DFT results

tetragonal Al3CuZr12 (P4/mmm, tetragonal) | r²SCAN | interband contribution to ε2 at 3 eV 15 | interband contribution to ε2 at 5 eV 6.4